Compound, Space group, Method, Net moment [μB per atom]
LiSnBr3, R3c, r2SCAN+rVV10, 0.00